DFT results

At the PET-OMat-S (machine-learned potential) level, SrNbIr [P4/nmm] shows an elastic constant C44 of 21.69 GPa, an isotropic Poisson ratio (VRH) of 0.296, a polycrystalline longitudinal elastic wave velocity v_l of 3.345 km/s, a transverse sound velocity v_t of the polycrystalline aggregate of 1.801 km/s and a θ_D from the mean sound velocity of 202.1 K.
At the PET-OMat-S (machine-learned potential) level, CaNi4Ga6 [P-6m2] shows an elastic constant C44 of 41.10 GPa, a maximum zone-centre phonon frequency ω_max of the modelled cell of 233.0 1/cm, an isotropic Poisson ratio (VRH) of 0.347, a polycrystalline longitudinal elastic wave velocity v_l of 4.675 km/s, a transverse sound velocity v_t of the polycrystalline aggregate of 2.262 km/s and a θ_D from the mean sound velocity of 305.9 K.
At the MACE-MPA-0 (machine-learned potential) level, MgSc2GeO6 [R3] shows an elastic constant C44 of 84.05 GPa and an isotropic Poisson ratio (VRH) of 0.266.
At the PET-OMat-S+D3(BJ) (machine-learned potential) level, tetragonal Cs₂HfCl₅I [I4mm, #107] shows an elastic constant C44 of 7.76 GPa, a maximum zone-centre phonon frequency ω_max of the modelled cell of 311.6 1/cm, an isotropic Poisson ratio (VRH) of 0.283, a polycrystalline longitudinal elastic wave velocity v_l of 2.197 km/s, a transverse sound velocity v_t of the polycrystalline aggregate of 1.208 km/s and a θ_D from the mean sound velocity of 123.7 K.
At the PET-OMat-S (machine-learned potential) level, tetragonal hafnium cobalt germanide (HfCo₄Ge₆) [I4̄2m, #121] shows an elastic constant C44 of 60.25 GPa, an isotropic Poisson ratio (VRH) of 0.287, a polycrystalline longitudinal elastic wave velocity v_l of 5.132 km/s, a transverse sound velocity v_t of the polycrystalline aggregate of 2.803 km/s and a θ_D from the mean sound velocity of 377.2 K.
According to PET-OMat-S (machine-learned potential), Mg6Ga5N [R-3c] has an elastic constant C44 of 25.14 GPa and an isotropic Poisson ratio (VRH) of 0.351.
According to SevenNet-l3i5 (machine-learned potential), tetragonal yttrium iron palladium silicide (YFePdSi₂) [I4̄m2, #119] has an elastic constant C44 of 59.80 GPa, an isotropic Poisson ratio (VRH) of 0.321, a polycrystalline longitudinal elastic wave velocity v_l of 5.562 km/s, a transverse sound velocity v_t of the polycrystalline aggregate of 2.856 km/s and a θ_D from the mean sound velocity of 377.7 K.
At the PET-OMAD-S (machine-learned potential) level, Mg3RhCu2 [P4/mmm] shows an elastic constant C44 of 63.66 GPa, an isotropic Poisson ratio (VRH) of 0.289, a polycrystalline longitudinal elastic wave velocity v_l of 4.951 km/s, a transverse sound velocity v_t of the polycrystalline aggregate of 2.699 km/s and a θ_D from the mean sound velocity of 363.9 K.
According to PET-MAD-S 1.6 (machine-learned potential), hexagonal In₂PAs [P6̄m2, #187] has an elastic constant C44 of 5.98 GPa, an isotropic Poisson ratio (VRH) of 0.404, a polycrystalline longitudinal elastic wave velocity v_l of 3.787 km/s, a transverse sound velocity v_t of the polycrystalline aggregate of 1.517 km/s and a θ_D from the mean sound velocity of 182.1 K.
According to MACE-MPA-0+D3(BJ) (machine-learned potential), rhombohedral CaMgSbI [R3̄m, #166] has an elastic constant C44 of 6.59 GPa and an isotropic Poisson ratio (VRH) of 0.275.
According to EAM (force field), rhombohedral intermetallic Cu₅Al₂ [R3̄m, #166] has an elastic constant C44 of 53.94 GPa, an isotropic Poisson ratio (VRH) of 0.332, a polycrystalline longitudinal elastic wave velocity v_l of 5.693 km/s, a transverse sound velocity v_t of the polycrystalline aggregate of 2.852 km/s and a θ_D from the mean sound velocity of 409.3 K.
According to PBEsol, trigonal manganese tin fluoride (Mn₂SnF₆) [P3̄1m, #162] has an elastic constant C44 of 28.32 GPa, a largest single-site spin moment (m_max) of 4.338 Bohr magnetons, an isotropic Poisson ratio (VRH) of 0.367, a polycrystalline longitudinal elastic wave velocity v_l of 4.697 km/s, a transverse sound velocity v_t of the polycrystalline aggregate of 2.155 km/s and a θ_D from the mean sound velocity of 294.0 K.